Calculated properties

SevenNet-l3i5 (machine-learned potential) gives a sheet of AsSbSe3 (remark: without LO-TO splitting) a highest optical phonon frequency at Γ of 239 cm-1. PBEsol gives an isolated sheet of InS (uniaxial ε = +3% along the shortest lattice translation) (remark: without LO-TO splitting) a highest optical phonon frequency at Γ of 284 cm-1. PET-OMat-S (machine-learned potential) gives CuNiAl (Pmmm) (remark: without LO-TO splitting) a highest optical phonon frequency at Γ of 392 cm-1. r2SCAN predicts that cubic diamond (C) (biaxial ε_∥ = -0.5%, (001) plane) (remark: without LO-TO splitting) has a highest optical phonon frequency at Γ of 1337 cm-1. As measured, unstrained C (diamond, Fd-3m) has a highest zone-centre phonon of 1332 cm⁻¹ (single crystal, T2g, Raman). r2SCAN gives TaN (P63/mmc, No. 194) (biaxial ε_∥ = -3%, (0001) plane) (remark: without LO-TO splitting) a highest optical phonon frequency at Γ of 582 cm-1. PBE gives La2ScGaO6 (P4/mmm, No. 123) (remark: without LO-TO splitting) a highest optical phonon frequency at Γ of 714 cm-1. PBEsol gives CdZnSe2 (P-4m2) (remark: without LO-TO splitting) a highest optical phonon frequency at Γ of 203 cm-1. PBEsol gives Cd5ZnS6 (P3m1) (+1% biaxial strain in the (0001) plane, other dimensions held) (remark: without LO-TO splitting) a highest optical phonon frequency at Γ of 313 cm-1.